DD-PBE0 gives H interstitial in an amorphous In-Mg mixed oxide (In:Mg = 5:1 by moles of metal) (site average, E_F at the conduction-band edge, referenced to ½H2) (remark: a learned potential made the glass; not checked against measurements) an E_form, charge state +1 of -0.77 eV and a formation energy in charge state -1 (hydride configurations only for charge -1) of 1.22 eV.
r²SCAN predicts that interstitial fluorine in amorphous In2O3 (site where it relaxes to a fluoride ion in the -1 charge state, d(F–In) = 2.30, 2.33, 2.35 Å, E_F = E_C, μ_F = ½E(F2)) (remark: a learned potential made the glass; not checked against measurements; one site in one model) has an E_form, charge state -1 of -2.81 eV.
HSE gives interstitial O near the interface of Hf0.5Zr0.5O2/SiO2 on Si(001) (3.2 Å into the amorphous Hf0.5Zr0.5O2 from interface 3, the second interface of SiO2 with Hf0.5Zr0.5O2, bonded to 1 Hf + 2 Zr at charge -2, Fermi level at the VBM of Si, against O2 molecules) (remark: one site in one model; not converged with the cell's size; not checked against measurements) an E_form(q = -2) of -2.58 eV.
RPBE//rev-vdW-DF2 gives adsorbed CHOH on Si–Ti-terminated C54-TiSi2(131) (lattice constants ordered a < b < c) (remark: the same calculation in rev-vdW-DF2 missed its lab check) a formation energy relative to CH4(g), H2O(g) and H2(g) of 1.75 eV.
HISS gives an O vacancy near the interface of orthorhombic HfO2(100) on amorphous SiO2 (1.9 Å into the amorphous SiO2 from interface 1, at a site bonded to 2 Si, Fermi level at the VBM of orthorhombic HfO2, against O2 molecules) (remark: one site in one model; not checked against measurements) an E_form(q = +1) of 4.29 eV and an E_form(q = 0) of 5.26 eV.
rev-vdW-DF2 predicts that atomic N adsorbed on Ru(0001) precovered with 2.9 CH2CHCH2 per nm² (1.02 nm² cell) (remark: this method missed its lab check on clean surfaces) has a ΔE_f [NH3(g)/H2(g) reference] of -0.36 eV and a coverage-induced change in adsorption energy from the clean surface (positive if weaker) of 0.01 eV.
HISS gives O interstitial in an amorphous In-Ga mixed oxide (In:Ga = 1:5 by moles of metal) (at a site where it rests at charge 0 as a peroxide ion, with O bonded to Ga at 1.87 Å, Ga at 2.12 Å, and O bonded to Ga at 1.89 Å, Fermi level at the conduction band minimum, against ½O2) (remark: a learned potential made the glass; not checked against measurements, and a related check on crystals missed; one site in one model) an E_form, charge state 0 of 1.17 eV.
optB88-vdW//rev-vdW-DF2 gives CCHCHC bound to the silicon-terminated (10-11) face of hexagonal-phase MoSi2 (remark: the same calculation in rev-vdW-DF2 missed its lab check) a ΔE_f [CH4(g)/H2(g) reference] of 4.83 eV.
HSE gives Ga-on-Hf substitutional defect near the amorphous HfO2/amorphous InGaZnO4 heterointerface (0.6 Å into the amorphous HfO2 from interface 2, at a site bonded to 8 O, Fermi level at the VBM of amorphous InGaZnO4, against α-Ga and hcp Hf) (remark: one site in one model; a hybrid's energy for a metal is a doubtful reference; not checked against measurements) an E_form(q = +1) of 5.56 eV, an E_form(q = 0) of 7.28 eV and an E_form(q = -1) of 8.73 eV.
r²SCAN gives O interstitial near the amorphous Al2O3/amorphous In3GaZn2O8 interface (d = 5.0 Å into a-Al2O3 (interface 2), coordination 2 Al + 1 O for charge 0 and 3 Al for charge -2, Fermi level at the a-In3GaZn2O8 valence-band maximum, μ from O2 molecules) (remark: one site in one model; not checked against measurements) an E_form(q = 0) of 0.96 eV.
r2SCAN+rVV10//rev-vdW-DF2 predicts that CHOH on MeCp-covered Ir(111) (MeCp coverage 1.9 nm⁻²) (surface cell area 1.61 nm²) (remark: the same calculation in rev-vdW-DF2 missed its lab check on clean surfaces) has a formation energy relative to CH4(g), H2O(g) and H2(g) of 1.16 eV.
HSE gives Cl interstitial in an amorphous In-Zn mixed oxide (In:Zn = 1:1 by moles of metal) (where at net charge -1 it sits as a chloride ion forming 2.36 Å, 2.51 Å and 2.69 Å Cl–Zn bonds, electron chemical potential at the CBM, referred to (1/2)Cl2) (remark: a learned potential made the glass; not checked against measurements; one site in one model) an E_form, charge state -1 of -0.57 eV.
r²SCAN gives Si at the C site near the interface of nitrided SiO2 over 4H-SiC(11-20) (5.3 Å into the 4H-SiC from interface 2, at a site bonded to 4 Si, Fermi level at the VBM of 4H-SiC, against Si and graphite) (remark: one site in one model; not checked against measurements) an E_form(q = +2) of 4.64 eV, an E_form(q = +1) of 4.25 eV and an E_form(q = 0) of 4.27 eV.
HSE predicts that the O interstitial near the amorphous Al2O3/bixbyite In2O3(001) interface (5.0 Å into the amorphous Al2O3 from interface 1, bonded to 2 Al + 1 O at charge 0, bonded to 3 Al at charge -2, Fermi level at the VBM of bixbyite In2O3, against O2 molecules) (remark: one site in one model; its depth differs with its charge; not checked against measurements) has an E_form(q = -1) of 3.63 eV and an E_form(q = -2) of 5.29 eV.
HISS predicts that Sn-on-In substitutional defect near the amorphous HfO2/amorphous In3GaZn2O8 heterointerface (6.3 Å into the amorphous In3GaZn2O8 from interface 2, at a site bonded to 5 O, Fermi level at the VBM of amorphous In3GaZn2O8, against grey Sn and tetragonal In) (remark: one site in one model; a hybrid's energy for a metal is a doubtful reference; not checked against measurements) has an E_form(q = +1) of -2.49 eV.
optB88-vdW//rev-vdW-DF2 predicts that COOH adsorbed on Rh(111) precovered with 3.0 PF3 per nm² (1.01 nm² cell) (remark: the same calculation in rev-vdW-DF2 missed its lab check on clean surfaces) has a formation energy relative to H2O(g), CH4(g) and H2(g) of 0.99 eV and a coverage-induced change in adsorption energy from the clean surface (positive if weaker) of -0.10 eV.
r2SCAN+rVV10//rev-vdW-DF2 predicts that HfCp2Cl adsorbed on Si-terminated HfSi(210) (axes b < c < a) (remark: the same calculation in rev-vdW-DF2 missed its lab check) has an E_f (vs. Hf(s), CH4(g), HCl(g), H2(g)) of 7.67 eV.
HISS gives interstitial O near the interface of HfO2/SiO2 on Si(110) (7.1 Å into the Si from interface 1, the upper (110) face of Si against SiO2, bonded to 2 Si at charge 0, Fermi level at the VBM of Si, against O2 molecules) (remark: one site in one model; not checked against measurements) an E_form(q = 0) of -2.95 eV.
rev-vdW-DF2 predicts that Co(CH3CH(CH3)NC(CH2)NCH(CH3)CH3) adsorbed on Co/Si-terminated CoSi2(110) (remark: this method missed its lab check) has an E_f (vs. Co(s), CH4(g), NH3(g), H2(g)) of 5.00 eV.
optB88-vdW//rev-vdW-DF2 gives AlClF adsorbate on D0₂₃-type ZrAl3(110), Al termination (remark: the same calculation in rev-vdW-DF2 missed its lab check) an E_f (vs. Al(s), HCl(g), HF(g), H2(g)) of -3.87 eV.
RPBE//rev-vdW-DF2 predicts that Ni(cyclo[C(CHCH3)CHCHCHCH])(EtCp) adsorbed on Ni/Si-terminated NiSi(010) (axes b < a < c) (remark: the same calculation in rev-vdW-DF2 missed its lab check; an adsorbate's ring lies on the surface, and has nearly left its metal; may include a sideways shift of the top layer, which this method favours) has a formation energy, ΔE_form, using solid Ni, CH4 gas and H2 gas as references of 16.48 eV.
r2SCAN+rVV10//rev-vdW-DF2 predicts that atomic Co adsorbed on Co/Si-terminated CoSi(100) precovered with 15.4 Si per nm² (surface cell area 1.56 nm²) (remark: the same calculation in rev-vdW-DF2 missed its lab check on clean surfaces; the surface itself rearranges; the layer is metastable; the slab's lower magnetic state isn't used) has a formation energy relative to Co(s) of -0.79 eV.
HISS gives C-for-Si substitution near the SiO2/Si3N4 interface (1.8 Å into the amorphous SiO2 from interface 2, at a site bonded to 1 N + 3 O, Fermi level at the VBM of amorphous Si3N4, against graphite and Si) (remark: one site in one model; includes a wider rearrangement of the stack; not checked against measurements) an E_form(q = 0) of 4.20 eV.
RPBE//rev-vdW-DF2 predicts that additional Si adatom on Mo(321) already carrying 5.4 Si atoms/nm² (surface cell area 1.11 nm²) (remark: the same calculation in rev-vdW-DF2 missed its lab check on clean surfaces) has a ΔE_f [SiH4(g)/H2(g) reference] of -0.45 eV and a coverage-induced change in adsorption energy from the clean surface (positive if weaker) of 1.06 eV.